At the RPBE level, the (110) surface of Nb3Mo in Fm-3m shows a RPBE adsorption energy of H of -0.78 eV, a RPBE-calculated adsorption energy E_ads for OH of -1.42 eV and a RPBE ΔΔE_ads (H − OH) of 0.64 eV.
According to the study of adsorption in BEEF-vdW (on RPBE's structures), a (01-1)-oriented triclinic Cu19Sn16 surface in P1 has a σ_BEEF-vdW(ΔE_ads(H)) of 0.08 eV.